Computed values

With HSE06, with a core hole and no reference, we obtain for orthorhombic BiCu₂O₆P in Pnma (element: O) a site-averaged oxygen 1s XPS binding energy by the HSE06 core-hole method of 527.64 eV.

With HSE06, with a core hole and no reference, we obtain for hexagonal Al₈Ba₄O₁₅ in P6₃22 (element: O) a site-averaged oxygen 1s XPS binding energy by the HSE06 core-hole method of 529.14 eV.